AlF3, recoiling Al atom, 176-atom α-AlF3 supercell at 0 K, 6-fold F-coordinated recoil atom, v ∥ [0.3 0.7 -1 0.59], 9° to the nearest bond, b = 0.3 Å for the F atom 1.8 Å ahead, one trajectory, T_recoil = 67.5 eV
functional: r²SCAN molecular dynamics
number of vacant Al sites left: 0.00
number of vacant F sites left: 1
number of atoms left out of place (interstitial, shifted or on another element's site): 2
number of atoms that took a like atom's site: 1
final distance of the struck atom from its site: 0.0 Å

AlN (P63mc), recoiling Al atom, wurtzite structure, bonded to 4 N, 192-atom cell at 0 K, kicked about 3° off [000-1], 69° from pointing at a bonded neighbour, on a line that passes 0.2 Å from the N atom 3.1 Å ahead, one trajectory after a recoil of 106 eV
functional: r²SCAN molecular dynamics
number of vacant Al sites left: 1
number of vacant N sites left: 0.00
number of atoms left out of place (interstitial, shifted or on another element's site): 2
number of atoms that took a like atom's site: 1
final distance of the struck atom from its site: 4.8 Å